At the r²SCAN level, hexagonal Sr<sub>2</sub>Mg<sub>2</sub>GeSi (P-6m2, no. 187) shows a hole mass (in the ab plane) of 0.93 m_e and a hole mass (along c) of 0.077 m_e. According to r²SCAN+U shifted to the HSE06 gap, CaMg6NiO8 (P4/mmm) has a refractive index at 589 nm (across c) of 1.80 and a refractive index at 589 nm (along c) of 1.77. At the r²SCAN level, Mg2Ag7Sn2Bi (Cmmm) shows a field gradient Vzz (Bi) of -13.1 ×10²¹ V/m², a field gradient's asymmetry (Bi) of 0.25, a quadrupole coupling size (Bi) of 133 MHz and a highest NQR line (Bi) of 22.1 MHz. According to r²SCAN, tetragonal MgZrSn (P4/nmm, no. 129) has a mean interband ε2 from 800 to 2500 nm of 29. According to r²SCAN, monoclinic BaAu<sub>2</sub>(SO<sub>4</sub>)<sub>4</sub> (C2/m, no. 12) has an electrons per atom (filled shells, Ba 5p) of 6.0, a band centre from the valence band top (filled shells, Ba 5p) of -9.99 eV, an electrons per atom (filled shells, Au 5d) of 8.9, a band centre from the valence band top (filled shells, Au 5d) of -3.42 eV, an electrons per atom (filled shells, S 3p) of 1.2 and a band centre from the valence band top (filled shells, S 3p) of -6.15 eV. At the r²SCAN+rVV10 level, tetragonal Y<sub>4</sub>ScTe<sub>5</sub> (I4/m, no. 87) shows a plasma frequency of 4.58 eV, a rms Fermi velocity of 6.02 ×10⁵ m/s, a resistivity times mean free path of 14.9 ×10⁻¹⁶ Ω m², a lowest plasma frequency of 4.32 eV, a highest plasma frequency of 5.07 eV and a resistivity times mean free path along best axis of 12.8 ×10⁻¹⁶ Ω m². According to r²SCAN, hexagonal ZrV<sub>6</sub>P<sub>4</sub> (P-6m2, no. 187) has a volume of 13.6 Å³/atom. At the r²SCAN level, tetragonal YMg<sub>3</sub>Ag<sub>4</sub> (P4/mmm, no. 123) shows a states at the Fermi level of 0.42 per eV per atom.